Computed values

oxygen vacancy in amorphous indium–gallium–zinc oxide (In:Ga:Zn atomic ratio 3:2:1), 174-atom supercell, sample 7; DFT (r2SCAN) (remark: a learned potential made the glass; not checked against measurements); effective long-range hopping barrier with the deepest site as energy zero, charge +2: 1.07 eV
an O vacancy in amorphous In-Ga-Zn oxide (In:Ga:Zn = 1:3:2), 168-atom sample no. 2; DFT (r2SCAN) (remark: a learned potential made the glass; not checked against measurements); effective long-range hopping barrier with the deepest site as energy zero, charge +2: 1.87 eV
oxygen vacancy in amorphous gallium–zinc oxide (Ga:Zn atomic ratio 2:1), 168-atom supercell, sample 5; DD-PBE0 (remark: a learned potential made the glass; not checked against measurements; a lower path may be missing); effective long-range hopping barrier with the deepest site as energy zero, charge +2: 1.54 eV
interstitial H in amorphous InGaZnO4 (cooled at 270 K/ps), 168-atom sample no. 2; HSE06 (relaxed in HSE06) (remark: a learned potential made the glass; the activation energy is too high, to judge by measurements); effective long-range hopping barrier with the deepest site as energy zero, charge +1: 1.51 eV
H interstitial in amorphous In-Ga-Zn-O (In:Ga:Zn = 1:1:2), 162-atom supercell, sample 5; HSE06 (relaxed in HSE06) (remark: a learned potential made the glass; the activation energy is too high, to judge by measurements); effective long-range hopping barrier with the deepest site as energy zero, charge +1: 1.28 eV
H interstitial in amorphous In-Ga-Zn-O (In:Ga:Zn = 4:1:1), 174-atom supercell, sample 1; hybrid DFT (HSE06) (remark: a learned potential made the glass; the activation energy is too high, to judge by measurements); effective long-range hopping barrier with the deepest site as energy zero, charge +1: 1.69 eV
H interstitial in amorphous In-Ga-Zn-O (In:Ga:Zn = 2:2:1), average of all samples; DD-PBE0 (remark: a learned potential made the glass; the activation energy is too high, to judge by measurements); effective long-range hopping barrier with the deepest site as energy zero, charge +1: 1.38 eV
oxygen vacancy in amorphous indium–gallium oxide (In:Ga atomic ratio 3:1), 180-atom supercell, sample 2; HISS (remark: a learned potential made the glass; not checked against measurements; the highest saddle's energy is only estimated); effective long-range hopping barrier with the deepest site as energy zero, charge +2: 2.08 eV